DFT results

Compound	Case	Functional	Remark	Quadrupole coupling C_Q of ¹⁷O [MHz]
amorphous InGaZnO4 of low density (5.53 g/cm³)	O atom (bonded to 1 In and 2 Ga at 1.88 to 2.18 Å), defect-free, quenched sample 6	r2SCAN with semicore states	such values missed their lab check; a learned potential made the glass	3.97